| crystal | symmetry | case | theory | remark | result |
|---|---|---|---|---|---|
| ZrSiO4 | I41/amd | Y on Zr's site next to a vacancy of O, charge -1, atom: O with 1 Si at 1.61 Å, 1 Zr at 2.20 Å and 1 Y at 2.24 Å, 2.2 Å from the defect | r2SCAN | the vacancy's electrons may be shared out unevenly | Bader charge of O (ground state) -1.50 e; change in the Bader charge of O (from the perfect crystal) -0.02 e |
| Ge(100)-(2×1), with one OH and one H on each dimer, and every OH on the same side of the row | - | surface O atom (bonded to C of the adsorbate; accepting an H bond from O; 0.6 Å above the adsorbate-free surface's top heavy atom) beside reacted CO (turned into CHO2 (with OH from the slab, on Ge)), coverage 0.78 per nm² | r2SCAN on r2SCAN+rVV10 geometries | other products may be lower; less sure, as electrons probably drifted into a level that the hole pulls down | Bader charge of O (with the core hole, counting its charge) -0.70 e |
| Al2O3 (amorphous, bare surface) | - | surface O atom (bonded to 2 Al, and to W of the adsorbate; 0.1 Å above the adsorbate-free surface's top heavy atom) beside reacted WF6 (split into F5W (on Al and O) and F (on Al)), coverage 0.90 per nm² | r2SCAN on r2SCAN+rVV10 geometries | one small patch, and a learned potential made the glass; other products may be lower | Bader charge of O (ground state) -1.40 e; Bader charge of O (with the core hole, counting its charge) -0.84 e |
| MgO | Fm-3m | Na on Mg's site next to Ti on Mg's site, charge +1, atom: O with 1 Ti at 1.93 Å, 4 Mg at 2.06 to 2.31 Å and 1 Na at 2.24 Å, 1.9 Å from the defect | r2SCAN | - | Bader charge of O (ground state) -1.47 e; change in the Bader charge of O (from the perfect crystal) 0.20 e |
| amine-functionalized monoclinic HfO2(001) bearing 3.8 bridging NH2 and 3.8 bridging OH groups per square nanometer | - | surface O atom (bonded to Hf, and to Mo of the adsorbate; 0.7 Å above the adsorbate-free surface's top heavy atom) beside reacted MoF6 (split into F5Mo (on O) and F (on Hf)), coverage 0.95 per nm² | r2SCAN on r2SCAN+rVV10 geometries | the surface is metastable, as it has a lower form; other products may be lower; less sure, as electrons probably drifted into a level that the hole pulls down | Bader charge of O (with the core hole, counting its charge) -0.64 e |
| bare C54-TiSi2(001) | - | O atom (bonded to C and Si, and to Ti of the surface) of intact adsorbed SiMe3(OMe), coverage 0.64 per nm² | r2SCAN on r2SCAN+rVV10 geometries | the thin slab distorts; the surface is metastable, as it has a lower form; at best metastable, as a reacted form is lower; a bond of the surface opens | Bader charge of O (ground state) -1.38 e; Bader charge of O (with the core hole, counting its charge) -0.83 e; adsorbate's gain of Bader electrons with the core hole (which overstates the charge transfer) 0.31 |
| hexagonal La2O3(0001) hydroxylated to 10.0 OH groups/nm² | - | surface O atom (bonded to H and 2 La; donating an H bond to O; 0.1 Å above the adsorbate-free surface's top heavy atom) beside the adsorbed product of the step O-Zr(NEtMe)3* + H2O → O-Zr(NEtMe)2(OH)* + HNEtMe (earlier: Zr(NEtMe)4 binds at O-H and loses NEtMe as HNEtMe), coverage 0.83 per nm² | r2SCAN on r2SCAN+rVV10 geometries | one of several forms of this termination; the surface is metastable, as it has a lower form; the product may have lower forms | Bader charge of O (ground state) -1.37 e |
| (0001) face of wurtzite-structure ZnO after hydroxylation, carrying 5.6 OH bridges per nm² | - | surface O atom (bonded to H and Zn, and to Sn of the adsorbate; donating an H bond to O; 0.6 Å above the adsorbate-free surface's top heavy atom) beside the adsorbed product of the step O-H* + SnBr4 → O-SnBr3* + HBr, coverage 0.92 per nm² | r2SCAN on r2SCAN+rVV10 geometries | the slab has an unscreened polarization field; the product may have lower forms | Bader charge of O (ground state) -1.30 e; Bader charge of O (with the core hole, counting its charge) -0.83 e |
| HfZrO4 | Pc | La on Zr's site next to Y on Hf's site, polar orthorhombic phase, Hf and Zr in alternate (001) planes, charge 0 | r2SCAN | - | Bader charge of O (one atom 1.3 Å from the defect's centre) -1.33 e; Bader charge of O (one atom 1.6 Å from the defect's centre) -1.35 e; Bader charge of O (one atom 2.6 Å from the defect's centre) -1.30 e; Bader charge of O (one atom 2.8 Å from the defect's centre) -1.35 e; Bader charge of O (one atom 2.9 Å from the defect's centre) -1.33 e; Bader charge of O (one atom 3.0 Å from the defect's centre) -1.37 e |
| silanol-terminated SiO2 (α-cristobalite, (101) face) with 4.9 single ≡Si–OH sites per nm² | - | surface O atom (bonded to H and Si, and to Hf of the adsorbate; level with the adsorbate-free surface's top heavy atom) beside the adsorbed product of the step O-Hf(NEtMe)3* + AcOH → O-Hf(NEtMe)2(OAc)* + HNEtMe (earlier: Hf(NEtMe)4 binds at O-H and loses NEtMe as HNEtMe), coverage 0.61 per nm² | r2SCAN on r2SCAN+rVV10 geometries | the product may have lower forms | Bader charge of O (ground state) -1.48 e; Bader charge of O (with the core hole, counting its charge) -1.05 e |
| TiN(001)/ZrO2(010)/TiN(001) heterostructure with ZrO2 in the monoclinic phase | - | O atom (bonded to 2 Zr at 1.92 to 2.07 Å and 1 Ti at 2.07 Å; 3.3 Å from the defect's centre; 2.0 Å into the monoclinic ZrO2(010) from the electrode's outer plane) at Cl on O's site (2.3 Å into the monoclinic ZrO2(010) from the electrode's outer plane) in a stack | r2SCAN | one small model of the interface; the stack has a lower, rebuilt form; includes a wider rearrangement of the stack; the stack's own moments are left out | Bader charge of O (ground state) -1.29 e; gain of electrons on the atom with a core hole (in the bands within about 1 eV of the Fermi level) -0.01 |
| bare GaN(10-10) surface | - | O atom (in O4Ru; bonded to Ru, and to 2 Ga of the surface) of reacted RuO4 (split into O3Ru (on Ga and N) and O (on Ga)), coverage 1.01 per nm² | r2SCAN on r2SCAN+rVV10 geometries | other products may be lower | Bader charge of O (ground state) -1.09 e |
| NZr | Fm-3m, #225 | O interstitial (O_{i}), most stable site, O next to 4 Zr and 4 N | r2SCAN | - | Bader charge of O -1.26 e; Bader volume of O 7.7 Å³ |
| hydroxylated monoclinic ZrO2(-111), with 4.5 bridging OH per nm² | - | O atom (bonded to C and Hf; accepting an H bond from O; one of 2 alike) of intact adsorbed Hf(OMe)4, coverage 0.75 per nm² | r2SCAN on r2SCAN+rVV10 geometries | a bond of the surface opens | Bader charge of O (ground state) -1.22 e; Bader charge of O (with the core hole, counting its charge) -0.71 e; adsorbate's gain of Bader electrons with the core hole (which overstates the charge transfer) 0.18; range of the initial-state O 1s shifts over the like atoms (highest less lowest) 0.21 eV |
| pristine anatase TiO2(101) | - | surface O atom (bonded to 2 Ti, and to Hf of the adsorbate; 0.1 Å above the adsorbate-free surface's top heavy atom; one of 2 alike) beside intact adsorbed HfI4, coverage 0.86 per nm² | r2SCAN on r2SCAN+rVV10 geometries | - | Bader charge of O (ground state) -1.22 e; Bader charge of O (with the core hole, counting its charge) -0.78 e |
| beta-Ga2O3 | C2/m, #12 | Li-Ti pair (Li_{Ga}–Ti_{Ga}), charge -1, on the Ga site with 6 O at 1.94 to 2.07 Å | r2SCAN | - | Bader charge of O (one atom 1.3 Å from the defect's centre) -1.18 e; Bader charge of O (one atom 1.5 Å from the defect's centre) -1.27 e; Bader charge of O (one atom 2.4 Å from the defect's centre) -1.30 e; Bader charge of O (mean over 2 atoms 2.5 Å from the defect's centre) -1.29 e; Bader charge of O (one atom 2.6 Å from the defect's centre) -1.31 e; Bader charge of Ga (one atom 2.7 Å from the defect's centre) 2.00 e |
| clean (111) facet of bixbyite-structured In2O3 | - | O atom (bonded to C, and to In of the surface; accepting an H bond from O) of intact adsorbed hexafluoroacetylacetone (enol), coverage 0.56 per nm² | r2SCAN on r2SCAN+rVV10 geometries | - | Bader charge of O (ground state) -1.24 e; Bader charge of O (with the core hole, counting its charge) -0.73 e; adsorbate's gain of Bader electrons with the core hole (which overstates the charge transfer) 0.24 |
| hafnon (HfO4Si) | - | B-La pair (B_{Si}–La_{Hf}), charge 0 | r2SCAN | - | Bader charge of O (mean over 3 atoms 3.1 Å from the defect's centre) -1.49 e; Bader charge of Hf (one atom 3.9 Å from the defect's centre) 2.73 e; Bader charge of O (one atom 4.0 Å from the defect's centre) -1.48 e; Bader charge of O (one atom 4.2 Å from the defect's centre) -1.49 e; Bader charge of O (one atom 4.6 Å from the defect's centre) -1.48 e; Bader charge of O (one atom 4.8 Å from the defect's centre) -1.49 e |